Hg6TeS5 (P31m) was studied in Stillinger-Weber (force field), where its lowest optical phonon at the zone centre (negative if imaginary) equals 50.65 cm⁻¹.
Within DFT (PBEsol), PbZn2S3 (P3m1) is found to have a mean electron mass of 0.63 electron masses.
Within r2SCAN meta-GGA, MgZrPd2 (Cmmm) is found to have a volume of 17.3 Å³ per atom.
Within MACE-MPA-0 (machine-learned potential), YCu2GeP (I4mm) is found to have a lowest optical phonon at the zone centre (negative if imaginary) of 52.66 cm⁻¹.